{"compound": "the reaction CCCH2CHC(O)O* → CCCH2CC(O)O* + H* on Ir(100)", "method": "harmonic transition-state theory on RPBE//rev-vdW-DF2", "base-10 logarithm of the forward reaction rate constant in s⁻¹ at 200 °C": 11.2, "base-10 logarithm of the forward reaction rate constant in s⁻¹ at 300 °C": 11.7, "base-10 logarithm of the forward reaction rate constant in s⁻¹ at 400 °C": 12.1, "log10(k_rev/s⁻¹) at 300 °C, per site at unit coverages": 6.6}
{"compound": "CH3CH2OH* → CH2CH2OH* + H* step on Mo(110) with a PhCH3 precoverage of 1.1 nm⁻²", "system": "1.75 nm² cell", "method": "harmonic transition-state theory on rev-vdW-DF2", "remark": "this method missed its lab check on clean surfaces' barriers", "base-10 logarithm of the forward reaction rate constant in s⁻¹ at 200 °C": 5.7, "base-10 logarithm of the forward reaction rate constant in s⁻¹ at 300 °C": 6.8, "base-10 logarithm of the forward reaction rate constant in s⁻¹ at 400 °C": 7.6, "log10(k_rev/s⁻¹) at 300 °C, per site at unit coverages": 1.8}
{"compound": "reaction RhCp(CO)2* → RhCp(CO)* + CO* on Rh(211) precovered with 7.3 CO per nm²", "system": "1.78 nm² cell", "method": "harmonic transition-state theory on r2SCAN+rVV10//rev-vdW-DF2", "remark": "the same calculation in rev-vdW-DF2 missed its lab check on clean surfaces' barriers; the slab's lower magnetic state isn't used; may be too fast, as any rise to the separated fragments isn't counted", "base-10 logarithm of the forward reaction rate constant in s⁻¹ at 200 °C": 11.5, "base-10 logarithm of the forward reaction rate constant in s⁻¹ at 300 °C": 11.8, "base-10 logarithm of the forward reaction rate constant in s⁻¹ at 400 °C": 12.0, "log10 of the reactive sticking probability at 300 °C, assuming no blocking by the layer": 0.0}
{"compound": "reaction Ru(hfac)2(CO)2* → Ru(hfac)(CO)2* + hfac* on Ru(0001) precovered with 15.7 Zn per nm²", "system": "1.59 nm² cell, hfac: hexafluoroacetylacetonate", "method": "harmonic transition-state theory on RPBE//rev-vdW-DF2", "remark": "DFT didn't follow the whole path; may be too fast, as any rise to the separated fragments isn't counted; the reactant is unbound in this method, so this means little", "base-10 logarithm of the forward reaction rate constant in s⁻¹ at 200 °C": -7.2, "base-10 logarithm of the forward reaction rate constant in s⁻¹ at 300 °C": -3.6, "base-10 logarithm of the forward reaction rate constant in s⁻¹ at 400 °C": -1.0}
{"compound": "the reaction Al(iPr-amd)Cl2* → Al(iPr-amd)Cl* + Cl* on Al/Cu-terminated θ-CuAl2(101)", "system": "iPr-amd: N,N'-diisopropylacetamidinate", "method": "harmonic transition-state theory on r2SCAN+rVV10//rev-vdW-DF2", "remark": "the same calculation in rev-vdW-DF2 missed its lab check on barriers", "base-10 logarithm of the forward reaction rate constant in s⁻¹ at 200 °C": 12.3, "base-10 logarithm of the forward reaction rate constant in s⁻¹ at 300 °C": 12.4, "base-10 logarithm of the forward reaction rate constant in s⁻¹ at 400 °C": 12.4, "log10(k_rev/s⁻¹) at 300 °C, per site at unit coverages": 8.0, "base-10 logarithm of the reactive sticking coefficient at 300 °C": 0.0}
{"compound": "reaction H2* → 2 H* on Al-terminated RuAl(100) precovered with 5.6 Cl per nm²", "system": "1.07 nm² cell", "method": "harmonic transition-state theory on optB88-vdW//rev-vdW-DF2", "remark": "the same calculation in rev-vdW-DF2 missed its lab check on clean surfaces' barriers; the search may have missed a lower arrangement of the layer", "base-10 logarithm of the forward reaction rate constant in s⁻¹ at 200 °C": 1.7, "base-10 logarithm of the forward reaction rate constant in s⁻¹ at 300 °C": 3.5, "base-10 logarithm of the forward reaction rate constant in s⁻¹ at 400 °C": 4.8, "log10(k_rev/s⁻¹) at 300 °C, per site at unit coverages": 0.4, "log10 of the reactive sticking probability at 300 °C, assuming no blocking by the layer": -9.6}
{"compound": "SiH3CH3* → CH3* + SiH3* step on Si-terminated CoSi2(111) already holding 3.6 CO* per nm²", "system": "1.12 nm² cell", "method": "harmonic transition-state theory on RPBE//rev-vdW-DF2", "remark": "the reactant is unbound in this method, so this means little", "base-10 logarithm of the forward reaction rate constant in s⁻¹ at 200 °C": -11.0, "base-10 logarithm of the forward reaction rate constant in s⁻¹ at 300 °C": -7.1, "base-10 logarithm of the forward reaction rate constant in s⁻¹ at 400 °C": -4.4}
{"compound": "the reaction Al(C2H5)3* → Al(C2H5)2* + C2H5* on Al/Ni-terminated NiAl(110) precovered with 2.4 acac per nm²", "system": "1.64 nm² cell, acac: acetylacetonate", "method": "harmonic transition-state theory on rev-vdW-DF2", "remark": "this method missed its lab check on clean surfaces' barriers; may be too fast, as any rise to the separated fragments isn't counted", "base-10 logarithm of the forward reaction rate constant in s⁻¹ at 200 °C": 1.7, "base-10 logarithm of the forward reaction rate constant in s⁻¹ at 300 °C": 3.4, "base-10 logarithm of the forward reaction rate constant in s⁻¹ at 400 °C": 4.7, "log10 of the reactive sticking probability at 300 °C, assuming no blocking by the layer": -10.0}